Calculated properties

formula  space group  functional  formation energy [eV per atom]
Mg8Au2In  C2/m  r2SCAN  -0.28
Ba$_{6}$Ge$_{2}$NF  Fm$\bar{3}$m, #225  r2SCAN+rVV10  -1.19
ScMgAuSn  Pmmm  r2SCAN  -0.59
La$_{2}$CuZn$_{4}$Al$_{3}$  P$\bar{4}$m2, #115  r2SCAN  -0.41
Mo$_{4}$Mn  I4/m, #87  r2SCAN  0.07
Ir$_{2}$Sn$_{3}$  P6$_{3}$/mmc, #194  r2SCAN  -0.26
ZrBeSi  P6$_{3}$/mmc, #194  r2SCAN  -0.79
MgTaRhIr  F-43m  r2SCAN  -0.64
Zr13Ru2  P-1  r2SCAN  -0.10
MnNi$_{3}$Pt$_{4}$  Pmma, #51  r2SCAN  -0.25
Mg3TiPd12  P4/mmm  r2SCAN  -0.52
V$_{2}$Co$_{3}$Ga  Cmmm, #65  r2SCAN  -0.20
BiHfIrO6  P-31c  r2SCAN  -1.85
La$_{5}$In$_{2}$Sn  I4/mcm, #140  r2SCAN  -0.64
Mg2InGa8  P4/mmm  r2SCAN  0.01
SrTa$_{4}$S$_{8}$  P$\bar{1}$, #2  r2SCAN+rVV10  -1.45
CuBF$_{4}$  P2$_{1}$/c, #14  r2SCAN  -2.41
C$_{10}$H$_{11}$BrO$_{3}$  Cc, #9  r2SCAN+rVV10  -0.23
MgHf$_{2}$Zn$_{6}$  P6/mmm, #191  r2SCAN  -0.22
Cs$_{2}$PuBr$_{4}$  I4/mmm, #139  r2SCAN+rVV10  -1.92
BaCa$_{2}$Pt$_{2}$  I4/mmm, #139  r2SCAN  -0.81
Rb$_{3}$SiF$_{7}$  P4/mbm, #127  r2SCAN  -3.33
La$_{2}$TaS$_{6}$  P2$_{1}$/c, #14  r2SCAN  -1.76
V$_{5}$Ge$_{2}$B  I4/mcm, #140  r2SCAN  -0.50